CeCuSn [P6₃/mmc]; r2SCAN (remark: doubtful: it includes the strain energy of another functional's geometry); formation energy -0.53 eV per atom
TiGaAl₂Sb₂As₂ [P-4m2], (2,2) superlattice; rVV10; formation energy -0.20 eV per atom
PdNiSiGe [Pm], (1,1) superlattice; SCAN (remark: doubtful: it includes the strain energy of another functional's geometry); formation energy -0.42 eV per atom
TaSSe, free-standing 2D crystal; r2SCAN (remark: doubtful: it includes the strain energy of another functional's geometry); formation energy -1.06 eV per atom
PdPtNi₂Zn₄ [Pmmm], (1,1) superlattice; r2SCAN; formation energy -0.42 eV per atom
Co₂PdPtNi₄ [P2/m], (1,1) superlattice; PBEsol; formation energy 0.03 eV per atom
ordered TiNiSi₀.₅Ge₀.₅ [R3m], (1,1) superlattice; PBE; formation energy -0.70 eV per atom
Co₃SiGe [P3m1], (2,2) superlattice; PBE (remark: doubtful: it includes the strain energy of another functional's geometry); formation energy -0.18 eV per atom
Mg₃AsP [Cmme], (1,1) superlattice; PBE (remark: doubtful: it includes the strain energy of another functional's geometry); formation energy -0.44 eV per atom
PdNiGe2 [Pmc21]; WC (remark: doubtful: it includes the strain energy of another functional's geometry); formation energy -0.43 eV per atom
SrCaScReO₆ [F-43m], (1,1) superlattice; PBEsol; formation energy -2.71 eV per atom
TaWS₄ [P-6m2]; LDA (remark: doubtful: it includes the strain energy of another functional's geometry); formation energy -1.11 eV per atom
Ni2SeTe [P-6m2]; r2SCAN (remark: doubtful: it includes the strain energy of another functional's geometry); formation energy -0.18 eV per atom
CdZnO2 [P-4m2]; PBEsol (remark: doubtful: it includes the strain energy of another functional's geometry); formation energy -1.20 eV per atom
ordered Sn₀.₅Si₀.₅ [R-3m]; PBEsol (remark: doubtful: it includes the strain energy of another functional's geometry); formation energy 0.22 eV per atom
ordered AgIn₀.₅Ga₀.₅Se₂ [I-4], (1,1) superlattice; SevenNet-0 (machine-learned potential); formation energy -0.45 eV per atom
ErAu [Cmcm]; PET-OMat-S (machine-learned potential); formation energy -0.92 eV per atom
Sn2S3Te [C2]; PBE; formation energy -0.24 eV per atom
RuCoNi [P3m1]; PBE; formation energy 0.16 eV per atom
ordered ZrSnS₂Se₀.₅Te₁.₅ [Pm], (2,2) superlattice; SevenNet-0 (machine-learned potential); formation energy -0.77 eV per atom
WSiC₂ [I-42d]; PBE (remark: doubtful: it includes the strain energy of another functional's geometry); formation energy 0.44 eV per atom
WTeO₆ [R-3], (1,1) superlattice; PBEsol; formation energy -1.52 eV per atom
Mg₂PI [R3m]; rVV10 (remark: doubtful: it includes the strain energy of another functional's geometry); formation energy -0.78 eV per atom
TiS2, sheet; vdW-DF-cx; formation energy -1.46 eV per atom